DFT results

crystal; symmetry; system; theory; remark; surface energy [J/m2]
Pt5Sn(010) surface; Cmmm; 11.9 Å thin film; TM; doubtful: it includes the strain energy of another functional's geometry; 2.27
AgCu; R-3m; (11-20) surface, 5.5 Å film; rMS-RPBEl; doubtful: it includes the strain energy of another functional's geometry; 1.10
BaRh2Zn; R3m; (11-20) surface, 4.4 Å film; PBEsol; -; 1.26
Ni2AgSn4(10-11) surface; R-3m; 10.9 Å thin film; PET-OMat-S (machine-learned potential); -; 0.68
Sr3Cu2Ge3(110) surface; Cmcm; 7.9 Å thin film; r2SCAN; -; 0.92
V2Pd3; Cmcm; (110) surface, 8.9 Å film; PBEsol; doubtful: a missing or small moment may come from starting with too little spin, or none; 2.50
RhCu4Zn5(110) surface; P4/mmm; 8.3 Å thin film; r2SCAN; -; 1.42
Ba4GaO; Pmn21; (110) surface, 12.4 Å film; optB88-vdW; doubtful: it includes the strain energy of another functional's geometry; 0.67
Fe2HfSi2(010) surface; Pbcm; 3.5 Å thin film; SevenNet-l3i5 (machine-learned potential); -; 2.30
Al2CO (aluminium monoxycarbide); I-42d; (110) face, 4.7 Å thin film; SevenNet-l3i5+D3(BJ) (machine-learned potential); -; 2.14
BaLa2Co(11-20) surface; R-3m; 8.1 Å thin film; PET-OMat-S (machine-learned potential); -; 0.54
Ti2V2Mn; I4/mmm; (101) surface, 11.8 Å film; HSE06; doubtful: it includes the strain energy of another functional's geometry; 2.78
ScTiGe4(010) surface; Amm2; 3.7 Å thin film; PBEsol; -; 1.54
Pb3SeTe2(110) surface; P4/nmm; 9.6 Å thin film; HSE06; doubtful: the k-mesh, or the interpolation on it, may be too coarse; 0.13
Y7Pd2S2; Imm2; (010) surface, 7.4 Å film; PET-OMat-S (machine-learned potential); -; 1.19
AgSn2Sb(11-20) surface; R-3m; 8.4 Å thin film; SCAN+rVV10; doubtful: it includes the strain energy of another functional's geometry; 0.61
MgLaAgIn; F-43m; (110) surface, 10.3 Å film; PET-MAD-S 1.6 (machine-learned potential); -; 0.80
Ir3Ni; Pmmm; (110) surface, 4.4 Å film; PET-OMat-S (machine-learned potential); -; 2.12
HfZr2Ag(110) surface; P4/mmm; 6.7 Å thin film; SevenNet-0 (machine-learned potential); -; 1.35
ZrAu3(100) surface; Pmmn; 12.0 Å thin film; WC; doubtful: it includes the strain energy of another functional's geometry; 1.47
SnPtS2Te2(110) surface; Imm2; 10.8 Å thin film; r2SCAN+SOC; doubtful: it includes the strain energy of another functional's geometry; 0.45
Y3PSe2(11-20) surface; P-3m1; 8.0 Å thin film; r2SCAN; -; 1.22
PdAu2(11-20) surface; R-3m; 8.5 Å thin film; LDA; doubtful: it includes the strain energy of another functional's geometry; 1.93
RbSrCl3; Pnma; (001) surface, 15.2 Å film; PBEsol; -; 0.26
Ga3Al2P3Sb2(100) surface; Imm2; 4.0 Å thin film; r2SCAN+SOC; doubtful: it includes the strain energy of another functional's geometry; 0.59
CaPdNiP2; I-4m2; (100) surface, 4.0 Å film; HISS; doubtful: it includes the strain energy of another functional's geometry; 0.95
V5Mo(110) surface; C2/m; 11.0 Å thin film; r2SCAN+rVV10; -; 3.33
HfTa4Nb5(110) surface; P4/mmm; 9.3 Å thin film; HSE06; doubtful: it includes the strain energy of another functional's geometry; 2.26
NiGe (nickel monogermanide); P6/mmm; (10-10) face, 14.3 Å thin film; PET-OMat-S (machine-learned potential); -; 1.30
MgZnS2(110) surface; I-42d; 7.8 Å thin film; HSE06; -; 0.53
Mn2Sn3O8(110) surface; C2/m; 10.5 Å thin film; rigid-ion Morse (force field); -; 1.43
ZrMoGe(001) surface; Pnma; 12.4 Å thin film; HSE12s; doubtful: it includes the strain energy of another functional's geometry; 2.48